Simulation summary

formula; system; theory; result
third transition state in the aqueous cleavage of the Zr-O bond of Zr(OH)3-OSi(OH)3 (a cluster model of a silicate of Zr) by H3PO4; "3 further explicit waters, etchant at 1 mol/L, a path on which the metal first binds the new group; at this point: Zr-O breaks"; B3LYP-D4/C-PCM; "Zr-O distance (bond to the leaving group) 3.181 Å; magnitude of the imaginary frequency 92 cm-1"
gaseous Zr(OEt)⁻; triplet, anion of: ethoxozirconium; ωB97X-D3(BJ); Zr-O distance 1.961 Å